A-type La₂O₃, substitutional silicon on the lanthanum site paired with substitutional germanium on the lanthanum site (SiLa–GeLa), charge -1, spin 1/2, about C1 symmetry, nucleus: La with 7 O at 2.32 to 2.75 Å, 3.86 Å from the atom with the most spin
functional: hybrid DFT (HSE06)
remark: this charge is never the stable one; the isotropic part lacks core polarization
smallest-magnitude principal value of the ¹³⁹La hyperfine tensor: 7.67 MHz
middle eigenvalue of the ¹³⁹La hyperfine interaction tensor (ordered by absolute value): 7.90 MHz
largest-magnitude principal value of the ¹³⁹La hyperfine tensor: 12.8 MHz